First-principles data

We ran PET-MAD-S 1.6 (machine-learned potential) on hafnium zirconium titanium nitride (HfZrTi2N4) (P4mm) and found that its ΔHf is -1.93 eV/atom.
When strontium hafnium titanium oxide (Sr4HfTiO8) (Cmmm) is calculated with r2SCAN, the ΔHf is -3.45 eV/atom.
When calcium silver gold phosphide (Ca2Ag3Au5P4) (Pm) is calculated with MS-B86bl (remark: doubtful: it includes the strain energy of another functional's geometry), the ΔHf is -0.32 eV/atom.
We ran AM05 on the Ti-Mo-Zn compound Ti3MoZn2 (Cmmm) and found that its ΔHf is -0.20 eV/atom.
We ran PBEsol on the Au-In compound AuIn3 (Pmmn) and found that its ΔHf is -0.11 eV/atom.
When Al6NAsSb4 (C2) is calculated with HSE06, the ΔHf is -0.31 eV/atom.
We ran MS0 on Ga6PAs5 (C2) (remark: doubtful: it includes the strain energy of another functional's geometry) and found that its ΔHf is -0.37 eV/atom.
When Sc2GaTe (Cmcm) is calculated with PET-OMat-S (machine-learned potential), the ΔHf is -0.90 eV/atom.
When Ti2W2CoPt3Si8 (C2/m) is calculated with r2SCAN, the ΔHf is -0.37 eV/atom.
When the Mo-Cr compound Mo8Cr (I4/mmm) is calculated with SevenNet-l3i5 (machine-learned potential), the ΔHf is -0.01 eV/atom.
We ran SCAN on Sc6Fe3Zn3BC2 (C2/m) (remark: doubtful: it includes the strain energy of another functional's geometry) and found that its ΔHf is -0.37 eV/atom.
When the Cu-Ni-Al compound CuNi3Al6 (Amm2) is calculated with r2SCAN, the ΔHf is -0.43 eV/atom.
We ran PBEsol on the V-Al-Sn compound V12Al3Sn (Fm-3) and found that its ΔHf is -0.13 eV/atom.
We ran MACE-MPA-0 (machine-learned potential) on the Co-Al-Ga compound Co5Al3Ga3 (Imm2) and found that its ΔHf is -0.42 eV/atom.
We ran PBEsol on potassium ruthenium sulfide (KRuS3) (R-3m) and found that its ΔHf is -0.62 eV/atom.
We ran MACE-MPA-0+D3(BJ) (machine-learned potential) on copper zirconium sulfide (Cu2ZrS3) (P21/m) and found that its ΔHf is -0.87 eV/atom.
We ran HSE06 on silver gold gallium oxide (AgAu3Ga4O8) (R-3m) and found that its ΔHf is -1.23 eV/atom.
We ran LDA on strontium titanium ruthenium oxide (Sr4TiRuO8) (Cmmm) (remark: doubtful: it includes the strain energy of another functional's geometry) and found that its ΔHf is -3.11 eV/atom.
We ran PET-OMat-S (machine-learned potential) on the Hf-Zr-Ti-Zn compound Hf2ZrTi7Zn10 (I4mm) and found that its ΔHf is -0.20 eV/atom.
We ran HSE06+D3(BJ) on TiSTe (R-3m) (remark: doubtful: it includes the strain energy of another functional's geometry) and found that its ΔHf is -1.19 eV/atom.
When Rb2TeAt6 (I4/m) is calculated with PET-MAD-S 1.6+D3(BJ) (machine-learned potential), the ΔHf is -0.95 eV/atom.
When CrBO4 (I-4) is calculated with MS1, the ΔHf is -1.97 eV/atom.
We ran r2SCAN on yttrium copper germanide (Y3Cu4Ge4) (Immm) and found that its ΔHf is -0.70 eV/atom.
We ran OFR2 on In2Al6As6BiSb (Cm) (remark: doubtful: it includes the strain energy of another functional's geometry) and found that its ΔHf is -0.33 eV/atom.